Calculated properties

Y2PtNi (No. 123) by r²SCAN → enthalpy of formation -0.81 eV per atom